Simulation summary

r²SCAN run on ordered Mg0.2Zn0.8Se0.4Te0.6 [No. 160] finished: directionally averaged hole effective mass (harmonic mean) = 0.302 m_e
vdW-DF-cx run on C32H22Br2O2 [No. 2] (remark: doubtful) finished: directionally averaged hole effective mass (harmonic mean) = 1.518 m_e
GGA-PBEsol run on Ba1 F6 S1 [No. 5] finished: directionally averaged hole effective mass (harmonic mean) = 4.168 m_e, median of the optical transition energies = 10.41 eV
r2SCAN+rVV10 run on C6H10N4O [No. 2], P = 1 GPa (remark: doubtful) finished: directionally averaged hole effective mass (harmonic mean) = 4.359 m_e
GGA-PBEsol run on ordered Ga0.625Al0.375N [No. 38] finished: directionally averaged hole effective mass (harmonic mean) = 0.536 m_e
GGA-PBEsol run on Al1 B5 N4 P2 [No. 146] finished: directionally averaged hole effective mass (harmonic mean) = 0.742 m_e
r2SCAN+D3(BJ) run on Ge2 H2 S3 [No. 148], +1.5% equibiaxial strain in (0001), other strain components zero (remark: doubtful: two programs disagree under rev-vdW-DF2) finished: directionally averaged hole effective mass (harmonic mean) = 5.101 m_e
r2SCAN+rVV10 run on Hf1 Pt1 S3 Te1 [No. 156], uniaxial strain ε = +3% along [0001] (remark: doubtful) finished: directionally averaged hole effective mass (harmonic mean) = 2.204 m_e
optPBE-vdW run on SiP2O6F2 [P-3] (remark: doubtful) finished: directionally averaged hole effective mass (harmonic mean) = 2.683 m_e
HSE06+D3 run on thiourea (CH4N2S) [Pnma], at 6 GPa (remark: doubtful) finished: directionally averaged hole effective mass (harmonic mean) = 0.933 m_e
r²SCAN run on Al6 B1 In1 N8 [No. 156] finished: directionally averaged hole effective mass (harmonic mean) = 0.798 m_e
MS-PBEl run on MgHgGe2P4 [I-4] finished: directionally averaged hole effective mass (harmonic mean) = 0.272 m_e